DFT results

Crystal & Space group & Case & Functional & Remark & Result \\
\hline
amorphous In-Ga mixed oxide with a molar In-to-Ga ratio of 1:5 & - & Ga atom (bonded to 4 O; 3.01 Å from the defect) at an O vacancy holding two H (charge 0; as two H on metals; the missing O was bonded to 1 In and 2 Ga; nearest metals Ga at 2.0 Å, In at 2.0 Å, Ga at 2.4 Å, Ga at 3.0 Å and Ga at 3.2 Å) & HSE06 on r2SCAN geometries & such values missed their lab check; a learned potential made the glass; the sign means little, as η is near 1 & ⁷¹Ga quadrupolar coupling constant C_Q -16.3 MHz \\
AlP (F-43m) at a substitutional Mg doping level of 7.6×10²⁰ cm⁻³ (Al-site dopant fraction x = 3.12%) & - & periodic neutral impurities, r2SCAN lattice of the undoped host, spin-orbit coupling neglected & LAK on r2SCAN geometries & not checked against measurements & impurity scattering potential for holes (rms matrix element times cell volume) at q = 0.57 Å⁻¹ and 0.15 eV from the valence band edge 63 eV Å³ \\
zinc-blende SiGe & F-43m & Ga on Si's site next to interstitial H, an ordered alloy, charge -1, spin 1/2, about Cs symmetry, nucleus: Ge with 4 Si at 2.39 to 2.40 Å, 5.81 Å from the atom with the most spin & PBEsol on HSE06 geometries & this charge is never the stable one; probably depends on the cell's size & N↑ − N↓ in the atom's Voronoi cell 0.009 electrons \\
IrSi (iridium monosilicide) & Pnma & V_Ir–F complex & r2SCAN+rVV10 on rescaled r2SCAN geometries & not checked against measurements & log10 of the vacancy concentration per host atom required to trap 50% of the F at 100 °C -33.2; log10 of the vacancy concentration per host atom required to trap 50% of the F at 400 °C -18.4; log10 of the vacancy concentration per host atom required to trap 50% of the F at 800 °C -11.6 \\
gas-phase dissociation MoO2H(iPr-amd) → MoO2(iPr-amd) + H & - & iPr-amd: N,N'-diisopropylacetamidinato & ωB97M-V//ωB97X-D3(BJ) & not checked against measurements & bond dissociation energy D_0 2.38 eV \\
F/H-terminated GaN(10-10) surface, with one F atop every topmost Ga and one H atop every topmost N & - & recoil ejection of F from the surface, 0.99 nm² slab at 0 K, outermost F launched along the outward normal, 1 bond to substrate Ga & r2SCAN & not checked against measurements & energy cost of removing a neutral fluorine atom with all atomic positions fixed 5.72 eV \\
amorphous SiO2 with 4.1 OH per nm² & - & band of the O-C stretch of CH3 bonded to O (mixed with the Si-O stretch of O bonded to C and Si; 3 modes per cell) at the reacting site after the step O-H* + Si(nPr)(OMe)3 → O-Si(OMe)3* + C3H8, 1.5 nm² cell & rev-vdW-DF2 & such values missed their lab check in r2SCAN+rVV10; one small patch, and a learned potential made the glass; the product may have lower forms & mean harmonic wavenumber weighted by IR intensity 1059 cm^-1 \\
SF6 on hydroxylated bixbyite Y2O3(111) with 3.1 bridging OH per nm² & - & coverage 0.52 per nm², reacted: split into SF3 (unbound) and 3 × F (on Y), 3 S-F bonds opened & rev-vdW-DF2//r2SCAN+rVV10 & not checked against measurements; other products may be lower & energy of reactive adsorption from the gas phase, negative for exothermic adsorption -1.27 eV \\